Simulation summary

According to r2SCAN+rVV10, a surface Ru atom (bonded to H and 9 Ru; 1.2 Å below the adsorbate-free surface's top heavy atom; one of 2 alike) beside intact adsorbed SiMe3(NHSiMe3) on O(2×2)/Ru(0001) surface with hcp-site O at 1/4 ML coverage (θ = 0.99 nm⁻²) has a bond length Ru-H of 2.04 Å, a shortest bond length Ru-Ru of 2.57 Å and a longest bond length Ru-Ru of 2.72 Å.

At the r2SCAN+rVV10 level, a surface Ru atom (bonded to H, 6 Al and 4 Ru, and to Si of the adsorbate; 0.1 Å above the adsorbate-free surface's top heavy atom; one of 4 alike) beside reacted Si2H6 (split into 2 × SiH (on Ru) and 4 × H (on Ru)) on bare RuAl(110) (coverage 1.00 per nm²) (remark: other products may be lower) shows a bond length Ru-H of 1.76 Å, a shortest bond length Ru-Al of 2.55 Å, a longest bond length Ru-Al of 2.66 Å, a shortest bond length Ru-Ru of 2.96 Å, a longest bond length Ru-Ru of 3.04 Å and a bond length Ru-Si (to the adsorbate) of 2.26 Å.